| Compound | Space group | System | Method | Formation energy per atom [eV per atom] |
|---|---|---|---|---|
| Cu3NbS4 | I-42m | - | r2SCAN+rVV10 | -0.63 |
| CsLa2I4Br | I4/mcm | - | HSE06+D3 | -1.74 |
| NiTaTe | P21/m | - | PBE | -0.26 |
| HfCo6Be6 | Immm | - | r2SCAN | -0.09 |
| K3Cu4S8 | Imm2 | - | r2SCAN | -0.48 |
| Li2HgO2 | I4/mmm | - | PBE | -1.39 |
| Ag3VS4 | P-43m | - | PBEsol | -0.39 |
| Sm2Lu2BiSb | I4mm | - | r2SCAN | -0.82 |
| TlIrSe2 | R-3m | - | r2SCAN+rVV10 | -0.34 |
| Cs2RbRhF6 | Fm-3m | - | r2SCAN | -2.64 |
| Ba3CaNb2O9 | P-3m1 | - | r2SCAN | -3.25 |
| RbMgSeBr | Pca21 | - | r2SCAN | -1.67 |
| NaV3O8 | P2/c | - | r2SCAN+U | -2.32 |
| Sr2Ni3O8 | R-3m | - | r2SCAN+rVV10 | -1.62 |
| Gd3OsC4 | Immm | - | r2SCAN | -0.27 |
| MgAl2ZrN4 | R3m | - | r2SCAN | -1.57 |
| PdPt3Se4 | Cmmm | - | r2SCAN+rVV10 | -0.33 |
| Be2SeI2 | I-4m2 | - | vdW-DF-cx | -0.64 |
| CaAgSb | Pnma | - | PBE | -0.70 |
| KMg(CO3)(HCO3)·H2O | P1 | - | r2SCAN | -1.67 |
| NbSBr | F-43m | no spin | r2SCAN+rVV10 | -1.23 |
| CdPoO3 | Cc | - | PBEsol | -1.08 |
| ScMnBe4 | F-43m | no spin | r2SCAN | -0.02 |
| LiCrO2 | Fd-3m | - | HSE06 | -2.34 |